Computed values

Task: estimate the r2SCAN+rVV10 result for Pr-doped, O-deficient tetragonal Hf<sub>0.5</sub>Zr<sub>0.5</sub>O<sub>2</sub> (P42/nmc) with Pr on 6.25% of cation sites and compensating vacancies on 1.56% of O sites (stress-free, one quasi-random Hf15Zr15Pr2O63 cell) (remark: the tetragonal cell is distorted, and is tetragonal only on average).
Answer: effective coordination of Pr atoms 7.2, mean bond length at Pr sites 2.393 Å, effective coordination of Hf atoms 6.4, mean bond length at Hf sites 2.127 Å, effective coordination of Zr atoms 6.7 and mean bond length at Zr sites 2.157 Å